Computed values

Formula; System; Theory; Remark; Height of the Fermi level above the valence band top [eV]; Electron optical mass [m0]; Intraband plasma frequency [eV]
Bi-substituted Si3Ge (P-4m2, 6.25% of Ge atoms replaced, dopant density 7.5×10²⁰ cm⁻³); chemically ordered alloy, periodic neutral impurities, r2SCAN lattice of the undoped host, spin-orbit coupling neglected; HSE06 on r2SCAN geometries; "this method missed its lab check; the sampled k-points may miss some valleys"; 1.225; 0.423; 1.57